Computed values

At the r2SCAN+rVV10 level, rutile titania shows a bulk modulus of 241 GPa. In experiments on TiO2 (P42/mnm), the bulk modulus is 211 GPa (rutile).

At the DFT-r2SCAN level, La2MgPdO6 (P21/c) shows a bulk modulus of 153 GPa.

According to DFT-r2SCAN, NbW₂B₄ (Immm) has a bulk modulus of 337 GPa.

According to DFT (LDA), Y₄S₅ (I4/m) has a bulk modulus of 85 GPa.

According to DFT-r2SCAN, Sn3Te4 (Cmmm) has a bulk modulus of 32 GPa.

According to DFT-r2SCAN, SrPrAl₃O₇ (Cmm2) has a bulk modulus of 120 GPa.

According to r2SCAN+rVV10, CdSiAsP (Cc) has a bulk modulus of 78 GPa.

At the DFT-PBEsol level, Mg₆GaGe₂ (Immm) shows a bulk modulus of 49 GPa.

According to DFT-r2SCAN, magnesium pyrosulfate (P1̄) has a bulk modulus of 37 GPa.

According to DFT-r2SCAN, MnCo5Al4 (R-3m) has a bulk modulus of 188 GPa.

At the r2SCAN+rVV10 level, Sr₂AsCl (R3̄m) shows a bulk modulus of 33 GPa.

According to DFT-r2SCAN, Ga₃AlO₆ (R3̄) has a bulk modulus of 240 GPa.